Computed values

Formula	Space group	System	Method	Remark	Result
V2AlN	P63/mmc	(10-10) slab	RPBE	on (10−10), next to V	RPBE energy barrier for dissociative chemisorption of H2O(g) 0.39 eV; RPBE activation energy for H2O* dissociation 0.69 eV; transition-state energy ETS for dissociative adsorption of H2O with the RPBE functional 0.386 eV
rocksalt zirconium carbide	Fm-3m	(100) slab	RPBE	on (100), O next to Zr, H to C and Zr	RPBE energy barrier for dissociative chemisorption of H2O(g) 0.01 eV; RPBE activation energy for H2O* dissociation 0.35 eV; transition-state energy ETS for dissociative adsorption of H2O with the RPBE functional 0.01 eV
ZrNb3C4	R-3m	(01-18) slab	RPBE	on (01−18), O next to Zr, H to C and Zr	RPBE energy barrier for dissociative chemisorption of H2O(g) 0.00 eV; RPBE activation energy for H2O* dissociation 0.37 eV; transition-state energy ETS for dissociative adsorption of H2O with the RPBE functional 0.00 eV
Y2O2(O2)	C2/m	(11-1) slab	RPBE	on (11−1), with the saddle 0.33 eV below the gas	RPBE energy barrier for dissociative chemisorption of H2O(g) 0.00 eV
Ti5WC6	C2/m	(131) slab	RPBE	on (131), O next to Ti, H to C and Ti	RPBE energy barrier for dissociative chemisorption of H2O(g) 0.25 eV; RPBE activation energy for H2O* dissociation 0.51 eV; transition-state energy ETS for dissociative adsorption of H2O with the RPBE functional 0.25 eV
LaB2C	R-3m	(0001) slab	RPBE	on the second side of (0001), with the saddle 0.28 eV below the gas	RPBE energy barrier for dissociative chemisorption of H2O(g) 0.00 eV
rhodium monoboride	P63/mmc	(10-12) slab	RPBE	on (10−12), nearest to B and Rh	RPBE energy barrier for dissociative chemisorption of H2O(g) 0.34 eV; RPBE activation energy for H2O* dissociation 0.58 eV; transition-state energy ETS for dissociative adsorption of H2O with the RPBE functional 0.34 eV; E_ads(dissociated H2O, adjacent fragments, RPBE) -0.60 eV
AgAu4Sn	C2/m	(13-1) surface	RPBE	on (13−1), O next to Sn, H to Au	RPBE energy barrier for dissociative chemisorption of H2O(g) 1.47 eV; transition-state energy ETS for dissociative adsorption of H2O with the RPBE functional 1.47 eV; E_ads(dissociated H2O, adjacent fragments, RPBE) 0.84 eV